First-principles data

At the WC level, Y4AuCd (P4/mmm) (remark: doubtful: it includes the strain energy of another functional's geometry) shows a formation energy from the elements of -0.39 eV atom⁻¹. Experimentally, PbS (Fm-3m) at ambient pressure has a refractive index of 3.88 (at 413.3 nm). According to rev-vdW-DF2, orthorhombic PbS (Cmcm) (at 4 GPa) has an E$_{onset}$ (α = 10 μm⁻¹) of 1.599 eV, a 589 nm reflectivity of 49.04 %, a refractive index at 589 nm of 5.218, a refractive index at 193 nm of 1.004 and a k (193 nm) of 2.075.